* beta-PbO2 (space group P42/mnm): DFT-r2SCAN (remark: may be too low, without LO-TO splitting) phonon cutoff frequency 642 cm⁻¹
* Mg1 Te2 Zn1 (space group #122): r2SCAN+rVV10 phonon cutoff frequency 282 cm⁻¹, highest LO phonon frequency at Γ 282 cm⁻¹, average phonon wavenumber 144 cm⁻¹, Debye temperature from the first moment of the phonon density of states 276 K, widest gap in the phonon density of states 53 cm⁻¹, zero-point energy correction 26.8 meV per atom
* ferric phosphate (FePO4) (space group #33): r2SCAN+U phonon cutoff frequency 1186 cm⁻¹, highest LO phonon frequency at Γ 1186 cm⁻¹, average phonon wavenumber 485 cm⁻¹, Debye temperature from the first moment of the phonon density of states 931 K, widest gap in the phonon density of states 341 cm⁻¹, zero-point energy correction 90.3 meV per atom
* Co1 In1 O6 Te1 (space group #149): r2SCAN+U phonon cutoff frequency 758 cm⁻¹, highest LO phonon frequency at Γ 742 cm⁻¹, average phonon wavenumber 421 cm⁻¹, Debye temperature from the first moment of the phonon density of states 807 K, widest gap in the phonon density of states 102 cm⁻¹, zero-point energy correction 78.2 meV per atom
* Nb4NiP (space group P4/mcc): DFT-r2SCAN phonon cutoff frequency 377 cm⁻¹, average phonon wavenumber 204 cm⁻¹, Debye temperature from the first moment of the phonon density of states 392 K, widest gap in the phonon density of states 0 cm⁻¹, zero-point energy correction 38.0 meV per atom, specific heat capacity at constant volume cV (T = 298 K) 0.297 J/g·K
* F6 Mn1 Na1 Rb2 (space group #139): r2SCAN+U phonon cutoff frequency 608 cm⁻¹, highest LO phonon frequency at Γ 608 cm⁻¹, average phonon wavenumber 221 cm⁻¹, Debye temperature from the first moment of the phonon density of states 424 K, widest gap in the phonon density of states 99 cm⁻¹, zero-point energy correction 41.1 meV per atom
* Al1 Ir1 Mg1 Ti1 (space group #216): DFT-r2SCAN phonon cutoff frequency 424 cm⁻¹, average phonon wavenumber 240 cm⁻¹, Debye temperature from the first moment of the phonon density of states 461 K, widest gap in the phonon density of states 14 cm⁻¹, zero-point energy correction 44.7 meV per atom, specific heat capacity at constant volume cV (T = 298 K) 0.302 J/g·K
* KLiPO3F·H2O (space group #14): DFT-r2SCAN phonon cutoff frequency 3493 cm⁻¹, highest LO phonon frequency at Γ 3493 cm⁻¹, average phonon wavenumber 679 cm⁻¹, Debye temperature from the first moment of the phonon density of states 1303 K, widest gap in the phonon density of states 1699 cm⁻¹, zero-point energy correction 126.3 meV per atom
* Pr2(C2O4)(HPO3)2·4H2O (space group P-1): DFT-r2SCAN phonon cutoff frequency 3686 cm⁻¹, highest LO phonon frequency at Γ 3686 cm⁻¹, average phonon wavenumber 864 cm⁻¹, Debye temperature from the first moment of the phonon density of states 1658 K, widest gap in the phonon density of states 852 cm⁻¹, zero-point energy correction 160.8 meV per atom
* C1 Se1 Y2 (space group #166): DFT-r2SCAN (remark: may be too low, without LO-TO splitting) phonon cutoff frequency 530 cm⁻¹
* Cs3 F3 Mo2 O6 (space group #194): DFT-r2SCAN phonon cutoff frequency 952 cm⁻¹, average phonon wavenumber 298 cm⁻¹, Debye temperature from the first moment of the phonon density of states 572 K, widest gap in the phonon density of states 388 cm⁻¹, zero-point energy correction 55.5 meV per atom, specific heat capacity at constant volume cV (T = 298 K) 0.380 J/g·K
* MnAuO3 (space group P21/m): r2SCAN+U phonon cutoff frequency 766 cm⁻¹, average phonon wavenumber 372 cm⁻¹, Debye temperature from the first moment of the phonon density of states 715 K, widest gap in the phonon density of states 25 cm⁻¹, zero-point energy correction 69.3 meV per atom, specific heat capacity at constant volume cV (T = 298 K) 0.310 J/g·K
* Ca3 P1 Sb1 (space group #62): r2SCAN+rVV10 phonon cutoff frequency 345 cm⁻¹, highest LO phonon frequency at Γ 345 cm⁻¹, average phonon wavenumber 162 cm⁻¹, Debye temperature from the first moment of the phonon density of states 311 K, widest gap in the phonon density of states 0 cm⁻¹, zero-point energy correction 30.2 meV per atom
* vanadium dioxide (VO2) (space group #87): r2SCAN+U phonon cutoff frequency 826 cm⁻¹, highest LO phonon frequency at Γ 812 cm⁻¹, average phonon wavenumber 407 cm⁻¹, Debye temperature from the first moment of the phonon density of states 782 K, widest gap in the phonon density of states 0 cm⁻¹, zero-point energy correction 75.8 meV per atom; vs experimental value: VO2 (P21/c): Debye temperature = 750 K
* Bi1 Cu1 F6 (space group #148): DFT-r2SCAN (remark: may be too low, without LO-TO splitting) phonon cutoff frequency 534 cm⁻¹
* AlV2O4 (space group I41/amd): r2SCAN+U (remark: has imaginary modes; may be too low, without LO-TO splitting) phonon cutoff frequency 772 cm⁻¹
* frohbergite (iron ditelluride): DFT-r2SCAN phonon cutoff frequency 307 cm⁻¹, highest LO phonon frequency at Γ 307 cm⁻¹, average phonon wavenumber 176 cm⁻¹, Debye temperature from the first moment of the phonon density of states 338 K, widest gap in the phonon density of states 32 cm⁻¹, zero-point energy correction 32.8 meV per atom
* Hg4 S1 Te3 (space group #115): r2SCAN+rVV10 (remark: has imaginary modes; may be too low, without LO-TO splitting) phonon cutoff frequency 237 cm⁻¹
* CaMn2O4 (space group Pbcm): r2SCAN+U phonon cutoff frequency 743 cm⁻¹, highest LO phonon frequency at Γ 739 cm⁻¹, average phonon wavenumber 356 cm⁻¹, Debye temperature from the first moment of the phonon density of states 682 K, widest gap in the phonon density of states 0 cm⁻¹, zero-point energy correction 66.1 meV per atom
* Ag2 Ca1 Te2 (space group #164): r2SCAN+rVV10 phonon cutoff frequency 211 cm⁻¹, highest LO phonon frequency at Γ 211 cm⁻¹, average phonon wavenumber 97 cm⁻¹, Debye temperature from the first moment of the phonon density of states 187 K, widest gap in the phonon density of states 12 cm⁻¹, zero-point energy correction 18.1 meV per atom
* Bi3CoO7 (space group Ama2): r2SCAN+U phonon cutoff frequency 606 cm⁻¹, average phonon wavenumber 306 cm⁻¹, Debye temperature from the first moment of the phonon density of states 586 K, widest gap in the phonon density of states 0 cm⁻¹, zero-point energy correction 56.8 meV per atom, specific heat capacity at constant volume cV (T = 298 K) 0.279 J/g·K
* Sb2 Se2 Te1 (space group #160): r2SCAN+rVV10 phonon cutoff frequency 195 cm⁻¹, average phonon wavenumber 101 cm⁻¹, Debye temperature from the first moment of the phonon density of states 195 K, widest gap in the phonon density of states 0 cm⁻¹, zero-point energy correction 18.9 meV per atom, specific heat capacity at constant volume cV (T = 298 K) 0.230 J/g·K
* rocksalt barium polonide: r2SCAN+rVV10 phonon cutoff frequency 119 cm⁻¹, highest LO phonon frequency at Γ 119 cm⁻¹, average phonon wavenumber 70 cm⁻¹, Debye temperature from the first moment of the phonon density of states 134 K, widest gap in the phonon density of states 0 cm⁻¹, zero-point energy correction 13.0 meV per atom
* garnet-type Sr3Cr2Ge3O12: r2SCAN+U phonon cutoff frequency 796 cm⁻¹, average phonon wavenumber 376 cm⁻¹, Debye temperature from the first moment of the phonon density of states 721 K, widest gap in the phonon density of states 91 cm⁻¹, zero-point energy correction 69.9 meV per atom, specific heat capacity at constant volume cV (T = 298 K) 0.481 J/g·K